1. Ti3AlC(001)/a-HfO2/Ti3AlC(001) stack, O atom (bonded to 1 Ti at 1.98 Å and 2 Hf at 2.02 to 2.06 Å; 4.1 Å from the defect's centre; 2.0 Å into the amorphous HfO2 from the electrode's outer plane) at O on C's site (2.0 Å into the electrode from the electrode's outer plane) in a stack: LAK ΔSCF on r²SCAN geometries (remark: atoms' shifts narrowly missed their lab check; one small model of the interface; the stack's own moments are left out) core-level O 1s binding-energy shift (relative to the same atom without the defect) 0.07 eV
2. bare (0001) face of beta-Si3N4, N atom (bonded to 2 C and Zr, and to Si of the surface; one of 3 alike) of intact adsorbed Zr(NMe2)4, coverage 0.67 per nm²: r²SCAN+rVV10 (remark: the surface is metastable, as it has a lower form; partly dissociated, with a bond stretched by over 18%) bond length N-C 1.49 Å, bond length N-Zr 2.50 Å, bond length N-Si (to the surface) 1.80 Å, height above the adsorbate-free surface's top heavy atom 1.4 Å
3. amorphous SiO2 with a monoclinic HfO2(001) overlayer, O atom (bonded to 2 Si at 1.70 to 1.71 Å and 1 Hf at 2.43 Å; 1.6 Å from the defect's centre; 0.5 Å into the amorphous SiO2 from the interface) at an O vacancy (charge +2; 0.6 Å into the amorphous SiO2 from the interface) in a stack: HSE06 ΔSCF (remark: atoms' shifts narrowly missed their lab check; one small model of the interface; atoms move off their sites; includes this model's interface dipole) core-level O 1s binding-energy shift (relative to the mean line inside the monoclinic HfO2 without the defect) 3.22 eV
4. bare Ir(111), Cl atom (in Cl4Mo; bonded to Mo, and to Ir of the surface; one of 3 alike) of the adsorbed product of the step MoCl5 → MoCl4* + Cl*, coverage 0.98 per nm²: r²SCAN on r²SCAN+rVV10 geometries (remark: the product may have lower forms) Bader charge of Cl (ground state) -0.45 e, Bader charge of Cl (with the core hole, counting its charge) 0.01 e, adsorbate's gain of Bader electrons with the core hole (which overstates the charge transfer) 0.71, range of the initial-state Cl 2p3/2 shifts over the like atoms (highest less lowest) 0.23 eV
5. amorphous ternary oxide containing indium and zinc in a mole ratio of 1 to 2, O atom (bonded to 1 In and 3 Zn; 3.06 Å from the defect) at an O vacancy holding one H (charge -1; as H on metal; the missing O was bonded to 4 Zn; nearest metals Zn at 1.7 Å, Zn at 1.8 Å, Zn at 2.3 Å, Zn at 3.2 Å and Zn at 3.4 Å): LAK on r²SCAN geometries (remark: such values missed their lab check; a learned potential made the glass; it may ionize in a larger cell; metals trap two of the electrons, and in HSE06 such forms are almost never as stable as charge +1; includes a lasting rearrangement of the glass) quadrupole coupling C_Q of ¹⁷O 2.28 MHz
6. clean Ge(100)-p(2×2) with buckled dimers, O atom (bonded to C, and to Ge of the surface; accepting an H bond from O) of intact adsorbed hexafluoroacetylacetone (enol), coverage 0.78 per nm²: HSE06 ΔSCF on r²SCAN+rVV10 geometries (remark: not checked against measurements) core-level O 1s binding-energy shift (relative to O bonded to C in gaseous Hhfac) -2.44 eV
7. amorphous In-Ga-Zn oxide (In:Ga:Zn = 3:1:1), In atom (bonded to 6 O at 2.11 to 2.30 Å), defect-free, quenched sample 5: HSE06 on r²SCAN geometries (remark: such values missed their lab check, which had only other elements; a learned potential made the glass) quadrupole coupling C_Q of ¹¹⁵In 170 MHz
8. zinc-blende AlAs (F-43m), O on As's site, charge -1, Cs symmetry, local vibrational mode: the 2nd highest of 8: RPBE at r²SCAN's lattice harmonic wavenumber (64-site cell, one k-point) 447 cm-1
9. O interstitial in amorphous In-Ga-O (In:Ga = 1:5), mean over sites: DD-PBE0 (remark: a learned potential made the glass; not checked against measurements; a lower hop is often missed) lowest single-hop barrier (charge -2, the spare oxide ion moves on) 0.92 eV
10. Ag at the Rh(111)‖3C-SiC(111) coincidence interface, SiC being Si-terminated, one solute atom per 0.75 nm², matched at 4:3 surface cells, rotated by 30°, SiC strained by 0.7% and 0.7%: RPBE (remark: not checked against measurements; an idealized interface, with no sites tried inside the SiC) segregation energy from a substitutional site in bulk Rh (negative if bound) (most stable site) -0.36 eV
11. otherwise clean (10-10)-oriented AlN surface, reaction Ga(C2H5)3(g) + NH2* → NH(Ga(C2H5)2)* + C2H6(g) (exchange with a surface group; the two bonds swap partners) at a surface Al atom, a neighbouring N bears H, 1.23 nm² cell: ωB97M-V//r²SCAN+rVV10 (remark: not checked against measurements) adsorption energy before reaction (negative if bound) -2.20 eV, reaction energy (from the separated reactants to the separated products) -1.72 eV, reaction energy (from the separated reactants to the adsorbed products, before desorption) -2.01 eV, desorption energy of the gaseous product 0.29 eV
12. gaseous Ag(allyl), name: (allyl)silver: G0W0@ωB97X-D3(BJ)//ωB97X-D3(BJ) (remark: not checked against measurements) binding energy of occupied level 1 (counted from the highest, with levels of like energy grouped) 7.5 eV, binding energy of occupied level 2 (counted from the highest, with levels of like energy grouped) 10.3 eV, binding energy of occupied level 3 (counted from the highest, with levels of like energy grouped) 11.6 eV, binding energy of occupied level 4 (counted from the highest, with levels of like energy grouped) 11.7 eV, binding energy of occupied level 5 (counted from the highest, with levels of like energy grouped) 12.1 eV, binding energy of occupied level 6 (counted from the highest, with levels of like energy grouped) 12.3 eV
13. perovskite BaTiO3 with 1 Cd for Ba in 8 formula units, stress-free, space group Cm, pseudocubic axes a ≤ b ≤ c, single domain at 0 K and fixed strain: r²SCAN+rVV10 with PBEsol's Born charges and ε∞ (remark: this method missed its lab check; functionals disagree over twofold along one direction; functionals give different space groups; the cell is polar, so this may be a frozen ferroelectric's response) mean static permittivity 158, static permittivity along a 223, static permittivity along b 223, static permittivity along c 27.7
14. a 4-atom Cu cluster on TiN(111), with a full layer of F in the places of the next N, lowest form found, unreacted with the surface: RPBE (remark: the same calculation in r2SCAN+rVV10 missed its lab check; the intact adatom is only metastable; an idealized termination) binding energy per atom against isolated adatoms (positive if bound) 1.41 eV, energy to detach one atom as an isolated adatom 2.05 eV
15. bare alpha-Al2O3 (0001), surface Al atom (bonded to 3 O, and to F of the adsorbate; 0.3 Å above the adsorbate-free surface's top heavy atom; one of 3 alike) beside intact adsorbed TaF5, coverage 0.73 per nm²: r²SCAN ΔSCF on r²SCAN+rVV10 geometries (remark: its lab check passed, but had no case like this) core-level Al 2p3/2 binding-energy shift (relative to the substrate's own line) 0.60 eV, initial-state part of the Al 2p3/2 shift (relative to the substrate's own line) 0.11 eV, final-state (screening) part of the Al 2p3/2 shift (relative to the substrate's own line) 0.49 eV
16. SiH4* → SiH3* + H* step on Co/Si-terminated CoSi(100) carrying 0.6 preadsorbed 1,4-diisopropyl-1,4-diazabutadiene (iPr-dad) ligands per nm², 1.56 nm² cell, iPr-dad: 1,4-diisopropyl-1,4-diazabutadiene: optB88-vdW//rev-vdW-DF2 (remark: the same calculation in rev-vdW-DF2 missed its lab check on clean surfaces' barriers; the saddle has no imaginary mode on a rigid slab; the saddle is mainly another motion than the bond's breaking; the clean surface's value is doubtful; the clean surface's cell may differ in width) energy of the transition state less that on the clean surface, both relative to the gas -0.13 eV
17. amorphous indium gallium zinc oxide with an atomic ratio of In:Ga:Zn = 2:1:1, In atom (neighbours O at 2.03, 2.13, 2.14, 2.17 and 2.23 Å; nearest metal Ga at 3.10 Å; 4.31 Å from the defect) at an O vacancy with one H 3.2 Å away (charge 0; as H on metal; the missing O was bonded to 2 Ga and 1 Zn; the metals nearest to the vacant site are Ga at 1.8 Å, In at 1.9 Å, Zn at 1.9 Å, Ga at 3.2 Å and Ga at 3.3 Å): r²SCAN (remark: a learned potential made the glass; this form is never the stable one in HSE06) net s spin on the atom (in its PAW sphere) 0.002 electrons, net p spin on the atom (in its PAW sphere) 0.001 electrons, net d spin on the atom (in its PAW sphere) 0.000 electrons
18. normal Si-N bond near the interface of a nitrided SiO2 layer on the polar faces of 4H-SiC, 1.6 Å into the amorphous SiO2 from interface 1, the Si face, (0001), of 4H-SiC against nitrided SiO2, total charge 0, reaction: Si-N + HF → Si-F + H-N: r²SCAN+rVV10 + transition-state theory with a kT/h prefactor (remark: one path at one site in one model; may include a change elsewhere in the stack; not checked against measurements) log10 of the zero-point-corrected forward rate per second (at 125 °C) -0.7, log10 of the zero-point-corrected forward rate per second (at 400 °C) 5.1, log10 of the zero-point-corrected reverse rate per second (at 125 °C) -1.6, log10 of the zero-point-corrected reverse rate per second (at 400 °C) 4.5
19. monoclinic ZrO2 (P21/c) alloyed with Y and W at 6.25% and 3.12% of the metal sites, respectively, stress-free, one quasi-random Zr29Y2WO64 cell: PBEsol (remark: not checked against measurements) shortest edge of the pseudocubic cell 5.139 Å, middle edge of the pseudocubic cell 5.220 Å, longest edge of the pseudocubic cell 5.303 Å
20. Ni3Si (Pm-3m), Cu impurity, rich limits set by the pure elements or spontaneous vacancies, ignoring other compounds: optB86b-vdW on r²SCAN geometries (remark: the same calculation in r2SCAN missed its lab check; this route is in doubt) equilibrium activation energy of diffusion by Ni vacancies, from its most stable site (Ni-rich) 2.48 eV, equilibrium activation energy of diffusion by Ni vacancies, from its most stable site (Si-rich) 1.87 eV
21. amorphous In-Ga-Zn oxide (In:Ga:Zn = 1:3:2), O atom (bonded to 2 Ga and 1 Zn; 2.12 Å from the defect) at an O vacancy holding one H (charge +1; as H on metal; the missing O was bonded to 2 Ga and 1 Zn; nearest metals Ga at 1.8 Å, Zn at 2.0 Å, Ga at 2.8 Å, Zn at 3.3 Å and Ga at 3.5 Å): LAK on r²SCAN geometries (remark: such values missed their lab check; a learned potential made the glass; includes a lasting rearrangement of the glass) quadrupole coupling C_Q of ¹⁷O 4.77 MHz
22. TiSi2 (Cmcm), Br trapped at a vacancy of Ti, Br next to 8 Si: r²SCAN shortest Br-Si distance 2.46 Å, distance of Br from the nearest ideal Ti site (a vacated one) 0.79 Å
23. the gas-phase dissociative ionization e⁻ + Nb(NtBu)F → Nb(NtBu) + F⁺ + 2 e⁻: CCSD(T)//ωB97X-D3(BJ) (remark: not checked against measurements; some of this molecule's thresholds have a large triples correction) thermochemical threshold energy at 0 K 23.34 eV
24. a Ge vacancy near the interface of SiO2 on Si0.5Ge0.5(001) strained to Si, 6.4 Å into the Si0.5Ge0.5 from interface 1, at a site bonded to 2 Ge + 2 Si: HSE06 (remark: one site in one model; the defect moves or rebonds away from this site) net spin moment (charge state -4) 0.00 μB, shortest distance across the vacancy, Si-Ge (charge state -4) 2.51 Å
25. amorphous Al2O3 sandwiched between W(110) electrodes with 6.2 additional O atoms/nm², O atom (bonded to 3 Al at 1.82 to 1.88 Å; 2.8 Å from the defect's centre; 3.3 Å into the amorphous Al2O3 from the electrode's outer plane) at interstitial O (1.3 Å outside the electrode's outer plane) in a stack: PBEsol ΔSCF on r²SCAN geometries (remark: atoms' shifts narrowly missed their lab check; one small model of the interface; the stack has a lower, rebuilt form) core-level O 1s binding-energy shift (relative to the same atom without the defect) -0.17 eV, initial-state part of the O 1s shift (relative to the same atom without the defect) -0.27 eV, final-state (screening) part of the O 1s shift (relative to the same atom without the defect) 0.10 eV
26. zircon-type ZrSiO4, H in an interstitial position, net spin 1 μB at charge 0 and 0 μB at charge -1, in a metastable form at charge 0: r²SCAN + one-dimensional multiphonon theory with HSE06 coupling (remark: one charge is never the lowest (negative U); one vibration describes it poorly; such values missed their lab check badly, and real capture can be far faster) direct multiphonon capture cross-section at 300 K (electron capture at charge 0) 4.8e-15 cm²
27. amorphous indium gallium zinc oxide with an atomic ratio of In:Ga:Zn = 1:3:6, O atom (bonded to 1 In, 1 Ga and 1 Zn; 2.88 Å from the defect) at an O vacancy (charge +2; the missing O was bonded to 1 Ga and 3 Zn; nearest metals Zn at 2.0 Å, Zn at 2.1 Å, Zn at 2.1 Å, Ga at 2.5 Å and Zn at 3.2 Å): HSE06 on r²SCAN geometries (remark: such values missed their lab check; a learned potential made the glass) quadrupole coupling C_Q of ¹⁷O 5.23 MHz
28. a-SiO2 with 4.1 surface OH sites per nm², band of the antisymmetric deformation of CH3 bonded to O (2 modes per cell) at the reacting site after the step O-H* + SiMe3(OMe) → O-SiMe2(OMe)* + CH4, 1.5 nm² cell: r²SCAN+rVV10 (remark: such values missed their lab check in r2SCAN+rVV10; one small patch, and a learned potential made the glass; the product may have lower forms) harmonic wavenumber (intensity-weighted mean) 1487 cm-1, harmonic wavenumber with D in place of H 1072 cm-1
29. InGaZnO4 (P2/m), N on O's site next to Zn on Ga's site, with its cations ordered, on the O site with 1 Ga + 3 In neighbours at a mean 2.15 Å, net spin 1 μB at charge +3 and 2 μB at charge +2, in a metastable form at charge +2: HISS (remark: it has rearranged away from the named sites; an unsure charge correction; from an extrapolated curve; such barriers missed their lab check, and real ones can be far lower) classical capture barrier from the configuration-coordinate curves (electron capture at charge +3) 0.07 eV, Marcus capture barrier (electron capture at charge +3) 0.09 eV, Marcus capture barrier (hole capture at charge +2) 1.28 eV
30. bare InP(110) following fluorine adsorption, 2.7 × 10¹⁴ cm⁻² F added, 1.47 nm² cell: RPBE//r²SCAN+rVV10 (remark: a rebuilt layer, which a real surface needn't reach; r2SCAN+rVV10 missed its lab check on level shifts) shift of the vacuum level from the unmodified surface (against the potential deep in the slab) 1.03 eV
31. MFM capacitor at V = 0 (film: Pca21 HfO2 (001), both electrodes: W (110)), 8 cation planes thick, bcc W strained to fit the film, abrupt single-domain model, polarization counted from cubic fluorite, with 1/2 O removed and 1/2 N added for each outermost cation at its top interface, at the top electrode: RPBE on r²SCAN+rVV10 geometries (remark: the same calculation in r2SCAN+rVV10 missed its lab check; includes any change in the interface's bonding) change in the electron barrier on polarization switching (pointing away from the electrode minus toward it) 0.37 eV
32. HfZrO4 (Pc), N-for-O substitution adjacent to a Si-for-Hf substitution, polar orthorhombic phase, Hf and Zr in alternate (001) planes, charge 0, spin 1/2, on the O site with 2 Hf and 1 Zr at a mean 2.11 Å, about C1 symmetry, nucleus: Si with 4 O at 1.68 to 1.98 Å and 1 N at 1.83 Å, part of the defect, 1.83 Å from the atom with the most spin: DD-PBE0 on HSE06 geometries (remark: this charge is never the stable one) net spin on the atom (in its Voronoi cell) -0.011 electrons